{"compound": "La6IrO12", "space_group": "R-3", "method": "r2SCAN+rVV10", "largest atomic moment [μB]": 1.22, "magnetisation [T]": 0.00, "lead of parallel spins over the best other order [meV per magnetic atom]": -1}
{"compound": "In₄SnSe₈", "space_group": "R3m", "method": "HSE06 with spin-orbit coupling", "excess of the least direct gap over the band gap by HSE06 with spin-orbit coupling [eV]": 0.05, "narrowing of HSE06's band gap by spin-orbit coupling [eV]": 0.06}
{"compound": "CaB5O7F3", "space_group": "Cmc21", "method": "DFT-r2SCAN", "volume [Å³/atom]": 10.3}
{"compound": "LiMgAlSe₃", "space_group": "P2₁", "method": "DFT-r2SCAN", "net moment [μB/atom]": 0.00}
{"compound": "Zr₃Ru₄In(10-11) surface", "space_group": "R-3m", "method": "DFT-r2SCAN", "work function [eV]": 3.85}
{"compound": "ZnBe₂Te₃(101) surface", "space_group": "Cc", "method": "DFT-r2SCAN", "surface energy [J/m2]": 0.39}
{"compound": "CaNbB₄", "space_group": "P6/mmm", "system": "interstitial sulfur (Sᵢ)", "method": "DFT-r2SCAN", "binding energy of one added S atom [eV]": -4.80, "volume that one added S atom takes up [Å³]": 19.1, "change of the cell's net moment with one S atom added [μB]": 0.00}
{"compound": "Mg₇MnMo₁₆O₃₂", "space_group": "I-42m", "method": "r2SCAN+U", "shear modulus [GPa]": 44, "Young's modulus [GPa]": 121}
{"compound": "Sc₃MgO", "space_group": "Pm-3m", "method": "r2SCAN+rVV10", "net moment [μB/atom]": 0.00}
{"compound": "Mo₉Ni₇P₆", "space_group": "P-1", "method": "DFT-r2SCAN", "energy of formation [eV/atom]": -0.46}
{"compound": "Y₂GeP(010) surface", "space_group": "Cmcm", "method": "the study of adsorption in HSE06+D4 (starting from r2SCAN's structures)", "adsorption energy of O by HSE06+D4 [eV]": -1.73, "adsorption energy of S by HSE06+D4 [eV]": -2.36, "adsorption energy of O less that of S by HSE06+D4 [eV]": 0.63}
{"compound": "Sr₂Rh₃Ga₉", "space_group": "C2/c", "method": "DFT-r2SCAN", "net moment [μB/atom]": 0.00}